## potassium barium bismuth phosphide KBa4BiP2 in No. 140
r2SCAN+rVV10 results
calculated smallest direct band-gap energy Eg,dir: 0.82 eV

## KMg2Cd2As3 in R-3m
PBEsol results
calculated smallest direct band-gap energy Eg,dir: 0.14 eV

## chalcopyrite GaCuSe2 in No. 122
HSE06 results
calculated smallest direct band-gap energy Eg,dir: 1.34 eV
measured: band gap 1.68 eV (chalcopyrite)

## bismuth protactinium oxide BiPaO4 in No. 52
HSE06 results
calculated smallest direct band-gap energy Eg,dir: 4.86 eV

## beryllium titanium oxide BeTiO3 in No. 9
r2SCAN results
calculated smallest direct band-gap energy Eg,dir: 4.17 eV

## TbPO4 in P21/c
r2SCAN results
remark: 4f levels left out
calculated smallest direct band-gap energy Eg,dir: 6.62 eV

## TiAlLaPbO6 in No. 146
HSE06 results
calculated smallest direct band-gap energy Eg,dir: 3.95 eV
calculated SOC-corrected band gap: 3.72 eV

## MgB12C2 in No. 6
r2SCAN results
calculated smallest direct band-gap energy Eg,dir: 1.60 eV